{"compound": "gas-phase reaction MoOCl4 + SiH(OSiH3)3 → MoH(O)Cl3 + SiCl(OSiH3)3", "system": "second reactant: a molecular model of a hydride; surface modeled: silica", "method": "PBE0-D3(BJ)//ωB97X-D3(BJ)", "remark": "not checked against measurements", "reaction enthalpy at 298 K [kJ/mol]": -51.3}
{"compound": "otherwise clean silicon (001)-(2×1) surface whose top atomic layer is germanium", "system": "reaction SiH3* → SiH2* + H* (decomposition of an adsorbed fragment; the group's H moves to a surface Ge atom that is three or more bonds from its site, and its Si atom bonds to a surface Ge atom that is two bonds from its site) at the two atoms of one dimer (Ge-SiH3 and Ge-H), 2.36 nm² slab cell", "method": "transition-state theory on rev-vdW-DF2//r2SCAN+rVV10", "remark": "r2SCAN+rVV10 missed its lab check on barriers; a state with two lone dangling bonds may have a lower, spin-polarized form", "log10 of the rate constant of crossing the barrier in s⁻¹ (400 °C)": 2.0, "log10 of the rate constant of crossing the barrier in s⁻¹ (600 °C)": 4.2, "log10 of the rate constant of crossing the barrier in s⁻¹ (800 °C)": 5.7, "log10 of the rate constant of crossing the barrier in s⁻¹ (1000 °C)": 6.6}
{"compound": "regular Si-N bond near the interface of nitrided SiO2 on the polar faces of 4H-SiC", "system": "0.3 Å into the amorphous SiO2 from interface 1, the Si face, (0001), of 4H-SiC against nitrided SiO2, total charge 0, reaction: Si-N + H2 → Si-H + H-N", "method": "RPBE + transition-state theory with a kT/h prefactor", "remark": "one path at one site in one model; more than one step, with one saddle converged; not checked against measurements", "log10 of the zero-point-corrected forward rate per second (at 125 °C)": -9.4, "log10 of the zero-point-corrected forward rate per second (at 400 °C)": 0.0, "log10 of the zero-point-corrected reverse rate per second (at 125 °C)": 2.0, "log10 of the zero-point-corrected reverse rate per second (at 400 °C)": 6.7}
{"compound": "bare W(110)", "system": "reaction Hf(NEtMe)4 → C12H31HfN4* + H* (by C-H scission; Hf(NEtMe)4 = tetrakis(ethylmethylamido)hafnium) at a full inhibitor layer of butanethiol (bound by BuSH → C4H9* + S* + ½ H2; 2.7 per nm²), 1.48 nm² cell, gas at 10 Pa", "method": "transition-state theory on r2SCAN+rVV10", "remark": "not checked against measurements; a product has no bond to the surface, and might desorb; assumes that the H is carried off; the inhibitors move aside, over an unknown barrier; with estimated vibrations", "log10 of the net rate per site in s⁻¹, ignoring competing reactions (150 °C)": -6.5, "log10 of the net rate per site in s⁻¹, ignoring competing reactions (250 °C)": -6.7, "log10 of the net rate per site in s⁻¹, ignoring competing reactions (350 °C)": -6.7}
{"compound": "borophosphosilicate glass (BPSG) with 3 B and 2 P atoms per 14 Si atoms (Si28B6P4O75 cell)", "system": "reaction B-O + HCl → B-Cl + H-O of one molecule with one B-O bond, single representative site, bond length 1.35 Å, bond angle 142° at the leaving O, nearest neighbors 3 O for the attacked B and 1 B and 1 Si for the leaving O", "method": "r2SCAN+rVV10", "remark": "this method missed its lab check on reaction energies; the glass is a bond-switching model", "reaction energy (from the free gas and the empty glass, negative if favourable) [eV]": 0.49}
{"compound": "t-phase Hf0.5Zr0.5O2 (P42/nmc) with 3.12% Mg (cation-site basis) and 1.56% compensating O vacancies (O-site basis)", "system": "lattice-matched to the polar phase's (111) plane under +3% biaxial strain, own minimum-energy orientation, cation disorder from a single Zr16Hf15MgO63 SQS", "method": "GGA-PBEsol", "remark": "not checked against measurements; the tetragonal cell is distorted, and is tetragonal only on average", "shortest edge of the pseudocubic cell [Å]": 5.096, "middle edge of the pseudocubic cell [Å]": 5.113, "longest edge of the pseudocubic cell [Å]": 5.225}
{"compound": "CH3CH(CH3)CH(CH3)CH3 adsorbate on Ru(10-15)", "method": "optB88-vdW//rev-vdW-DF2", "remark": "the same calculation in rev-vdW-DF2 missed its lab check", "adsorption energy (negative if bound) [eV]": -0.97, "formation energy (against CH4(g) and H2(g)) [eV]": 2.21}
{"compound": "elementary step AlH(CH3)Br* → Al(CH3)Br* + H* on the Al-terminated (110) surface of γ-TiAl", "method": "harmonic transition-state theory on RPBE//rev-vdW-DF2", "log10 of the forward rate constant in s⁻¹ (200 °C)": 12.5, "log10 of the forward rate constant in s⁻¹ (300 °C)": 12.7, "log10 of the forward rate constant in s⁻¹ (400 °C)": 12.8, "log10 of the backward rate constant in s⁻¹ (300 °C, per site at unit coverages)": 8.7, "log10 of the reaction probability per collision from the gas (300 °C)": 0.0}
{"compound": "low-density amorphous structure of InGaZnO4 at 5.24 grams per cubic centimetre", "system": "O atom (bonded to 2 In and 1 Zn; 3.59 Å from the defect) at an O vacancy holding one H (charge +1; as H on metal; the missing O was bonded to 1 In and 2 Zn; nearest metals In at 1.9 Å, Zn at 2.2 Å, Zn at 2.3 Å, Zn at 3.3 Å and In at 4.1 Å)", "method": "r²SCAN", "remark": "such values missed their lab check; a learned potential made the glass; includes a lasting rearrangement of the glass", "quadrupole coupling C_Q of ¹⁷O [MHz]": 2.47, "field-gradient asymmetry η": 0.63}
{"compound": "β-Si3N4(0001) with 6.0 NH2 and 6.0 NH per nm²", "system": "reaction N-HfCl3* + N2H4 → N-HfCl2(NHNH2)* + HCl (co-reactant's ligand exchange; following N-H* + HfCl4 → N-HfCl3* + HCl; the grafted Hf is bonded to one N and three NH2 of the surface), 1.50 nm² cell", "method": "r2SCAN+rVV10", "zero-point correction to the activation barrier (from an intermediate) [eV]": -0.13, "zero-point correction to the transition-state energy (relative to the separated reactants) [eV]": -0.06, "zero-point correction to the adsorption energy before reaction [eV]": 0.06, "zero-point correction to the reaction energy (from the separated reactants to the separated products) [eV]": -0.11}
{"compound": "H2 coadsorbed with EtCp on Ir(111) (EtCp preadsorbed at 1.2 nm⁻²)", "system": "simulation cell of 1.61 nm² in the surface plane", "method": "RPBE//rev-vdW-DF2", "remark": "the same calculation in rev-vdW-DF2 missed its lab check on clean surfaces; the clean surface's cell may differ in width", "change in adsorption energy from the clean surface (positive if weaker) [eV]": -0.01}
{"compound": "N on O's site in amorphous In-Ga-Zn oxide (In:Ga:Zn = 5:1:6)", "system": "charge +1, as N bonded to an O, with O bonded to Zn at 1.98 Å, Zn at 2.03 Å, In at 2.47 Å, and N bonded to Zn at 1.92 Å, Zn at 1.98 Å, In at 2.22 Å", "method": "r²SCAN", "remark": "a learned potential made the glass", "O-N bond length [Å]": 1.530, "highest harmonic wavenumber of the defect's atoms, with the host held [cm-1]": 735, "Bader charge of that O [e]": -0.87, "Bader charge of that N [e]": -0.86}